Calculated properties

formula & case & functional & remark & result \\
\hline
InGaZnO4 in a low-density amorphous state at 5.53 g/cm³ & O atom (bonded to 1 In and 2 Ga at 1.82 to 2.15 Å), defect-free, quenched sample 6 & DFT-r2SCAN & such values missed their lab check; a learned potential made the glass & NQCC C_Q for ¹⁷O 5.50 MHz; EFG tensor asymmetry 0.76 \\
the gas-phase reaction CH3C(CH2)CCH → CH2C(CH2)CCH + H & - & a collision-limit estimate on CCSD(T)//PBE0-D3(BJ) with Lindemann falloff & not checked against measurements; the program warned about an electronic state & upper bound on the rate constant as log10(k/s⁻¹), 300 °C, 100 Pa N2 -18.5 \\
gas-phase reaction ZrCl3(NEtMe) → ZrCl3(NHMe) + C2H4 & - & r2SCAN-D4//PBE0-D3(BJ) & not checked against measurements & ΔH(298 K) of reaction 94.1 kJ mol⁻¹ \\
NH2/NH-terminated amorphous Si3N4 (4.3 NH2/nm², 4.3 NH/nm²) & reaction N-H* + HfCl4 → N-HfCl3* + HCl at a full inhibitor layer of 1,2,4-triazole (bound by triazole + NH2* → C2H2N3* + NH3; 3.4 per nm²), less one molecule per cell,, 1.16 nm² cell & ωB97M-V//r2SCAN+rVV10 & not checked against measurements; its edge-sharing tetrahedra may be unusually reactive; one patch of a glass that a learned potential made; the slab has a lower form & energy change of reaction from isolated reactants to adsorbed products 0.11 eV; E(separated products) − E(separated reactants) 0.39 eV \\
Cu2 cluster on H-terminated Si(111) (one H per top Si atom) & lowest form found, unreacted with the surface & rev-vdW-DF2 & the same calculation in r2SCAN+rVV10 missed its lab check; an atom lies within the surface; includes the cost of raising sunken adatoms to the surface; rests on an intact structure that is metastable against reacting with the surface & −E_form per atom of the adsorbed cluster, relative to isolated adatoms (positive = stable) 0.13 eV; energy to remove one atom from the cluster as an isolated adatom 0.25 eV \\
Mo(PF2)(PF3)2* → Mo(PF3)2* + PF2* on Mo(110) & - & harmonic transition-state theory on r2SCAN+rVV10//rev-vdW-DF2 & the same calculation in rev-vdW-DF2 missed its lab check on barriers & lg(k_fwd/s⁻¹) at 200 °C 7.4; lg(k_fwd/s⁻¹) at 300 °C 8.3; lg(k_fwd/s⁻¹) at 400 °C 9.0; log10 of the reverse rate constant in s⁻¹ at 300 °C, per site at unit coverages -2.8 \\
beta-gallium oxide & substitutional germanium impurity at the gallium site (GeGa), tetrahedral Ga site, charge +1, no free-carrier scattering, 1e20 defects/cm³ & r2SCAN + T-matrix and Boltzmann transport & this method missed its lab check on dopants that give free carriers; the defect's scattering is probably a little low; the longest shear waves are probably too slow & average phonon-defect scattering rate at 1 THz 0.024 ns⁻¹ \\
gas-phase reaction Al(CH3CH(CH3)O)(CH3)2 + cyclo[OSiH2OSiH2OSiH2OSiH2] → Al(OSiH2OSiH2OSiH2OSiH2OCH(CH3)2)(CH3)2 & second reactant: a molecular model of a siloxane ring of four Si; surface modeled: silica & ωB97M-V//ωB97X-D3(BJ) & not checked against measurements; the new group bends back onto the metal, which a surface may not allow; the bond is only partly broken in the product & molar reaction enthalpy Δ_rH at T = 298 K -110.8 kJ mol⁻¹; ΔG of reaction at 100 °C and 1 bar -27.9 kJ mol⁻¹; ΔG of reaction at 200 °C and 1 bar -6.7 kJ mol⁻¹; ΔG of reaction at 300 °C and 1 bar 14.1 kJ mol⁻¹; ΔG of reaction at 400 °C and 1 bar 34.6 kJ mol⁻¹ \\